Simulation summary

crystal & case & method & remark & result \\
\hline
a (111) superlattice of perovskite SrTiO3 and LaScO3 & 3 and 1 cation planes in turn, stress-free & DFT-LDA & not checked against measurements & energy measured from the phase-separated perovskites 0.75 SrTiO₃ + 0.25 LaScO₃ 23.2 meV per formula unit \\
polar o-HfO₂ with 6.25% of the cations replaced by Te & relaxed lattice parameters and positions (zero stress), one Hf₃₀Te₂O₆₄ SQS, no configurational averaging & DFT-LDA & not checked against measurements & VRH bulk modulus 230 GPa; G_VRH 115 GPa \\
dipolar dissociation (DD) channel e⁻ + CHF₂Cl → H⁻ + [CF₂Cl]⁺ + e⁻ (gas phase) & - & r2SCAN-D4//ωB97X-D3(BJ) & not checked against measurements & 0 K thermochemical limit for the reaction 11.94 eV \\
reaction MoO2(acac)2(g) + 2 O2(g) → Mo(s) + 10 CO(g) + 7 H2(g) & acac: acetylacetonate & rev-vdW-DF2 & this method missed its lab check, putting depositions too far uphill & ΔE_elec of reaction 7.54 eV; reaction free energy at 200 °C with each gas at 1 bar -3.99 eV; reaction free energy at 300 °C with each gas at 1 bar -5.99 eV; reaction free energy at 400 °C with each gas at 1 bar -7.98 eV \\
the reaction HCOOH* → COOH* + H* on Ru(0001) precovered with 1.9 (EtCp) per nm² & 1.59 nm² cell & harmonic transition-state theory on r2SCAN+rVV10//rev-vdW-DF2 & the same calculation in rev-vdW-DF2 missed its lab check on clean surfaces' barriers; any barrier to entering the layer is left out & log10 of the probability of reaction per impinging gas molecule at 300 °C, provided the layer does not block it 0.0 \\
porous organosilica glass (SiCOH) with Me/Si = 2/3 (simulation cell: Si₂₇C₁₈O₄₅H₅₄) & reaction Si-CH3 + HF → Si-F + CH4 of one molecule with one Si-CH3 bond, at one 1.84 Å bond picked for a low transition state, with the attacked Si bonded to O at 1.62, O at 1.62, O at 1.63 and C at 1.84 Å, and the leaving C to H at 1.09, H at 1.10, H at 1.10 and Si at 1.84 Å at angles of 110°, 111° and 111° to the bond, in the product & r2SCAN+rVV10 & the glass is a bond-switching model & Bader effective charge of the Si being attacked 3.27 e; net atomic charge of the molecule's F from Bader analysis -0.85 e \\
Ti at the coincidence interface of Ru(0001) with Ti-terminated TiN(111) & Γ = 1/1.01 atoms/nm², 16:13 interface supercell, twisted by 13.9°, TiN lattice strained 0.3% and 0.3% & DFT (PBEsol) & the same calculation in r2SCAN missed its lab check; an idealized interface, with no sites tried inside the TiN; the conductor would break within itself first & ΔW_sep per solute atom (Rice-Wang), solute on the Ru fracture surface, negative for embrittlement -0.33 eV \\
gaseous WF5(OtBu)⁺ & doublet, cation of: (tert-butoxo)pentafluorotungsten & ωB97X-D3(BJ) & the ion is at best metastable & length of the shortest bond between central W and ligand F 1.802 angstrom; maximum W–F distance (central atom to ligand) 1.843 angstrom; W–O distance 1.966 angstrom; smallest F–W–F valence angle 89 degrees; ∠(F–W–F)_max 175 degrees; smallest angle between W–F and W–O bonds at the same W atom 86 degrees \\
[WO(OH)₄(H₂O)]− in water & distorted octahedral geometry, doublet spin state & B3LYP-D4/C-PCM with no outer waters & - & highest ν_harm 3839 cm⁻¹ \\
NiSi thermal ALD (Ni(acac)2 → SiH₃CH₃) on Ni/Si-terminated NiSi(111) & doses: 10 Pa for 2 s then 100 Pa for 10 s, with 5 s purges, acac: acetylacetonate & a mean-field microkinetic model on r2SCAN+rVV10//rev-vdW-DF2 (worse than guessing on published processes) & this model missed its lab check; growth from the precursor alone may be false; the model has no sink for the precursor's carbon, so any that stays limits growth; saturation is unsure, as dense layers rebuild the surface; no growth of NiSi, with solid C favoured; that may be false, as this functional puts deposition too far uphill & net number of Ni atoms deposited per unit area per cycle at 200 °C 0.00 atoms/nm²; net number of Si atoms deposited per unit area per cycle at 200 °C 0.00 atoms/nm² \\
complexation equilibrium [Cu(H₂O)₄]⁺ + CH₂N₅⁻ ⇄ [Cu(CH₂N₅)(H₂O)] + 3 H₂O in water & ligand, in any protonation state: 5-aminotetrazolate & ωB97M-V/C-PCM//B3LYP-D4 with no outer waters & the same calculation in ωB97M-V/SMD missed its lab check & log K for binding at 25 °C 8.6 \\
rutile SnO₂ & Nb-for-Sn substitution adjacent to an In-for-Sn substitution, charge state 0 & r2SCAN meta-GGA & such values missed their lab check & mean initial-state O 1s binding energy shift of 2 atoms at 1.4 Å from the defect centre, relative to the pristine crystal 0.25 eV; O 1s BE(defective) − BE(pristine), initial state only, 2-atom mean for the lower-valued of 2 kinds of site at 2.6 Å from the defect centre -0.24 eV; initial-state O 1s core-level binding energy shift relative to the pristine crystal, averaged over 2 atoms at 2.6 Å from the defect center (higher value of 2 inequivalent site types at that distance) 0.17 eV; mean initial-state O 1s binding energy shift of 2 atoms at 3.4 Å from the defect centre, relative to the pristine crystal 0.13 eV; mean initial-state O 1s binding energy shift of 2 atoms at 3.5 Å from the defect centre, relative to the pristine crystal -0.49 eV; mean initial-state O 1s binding energy shift of 2 atoms at 3.9 Å from the defect centre, relative to the pristine crystal 0.03 eV \\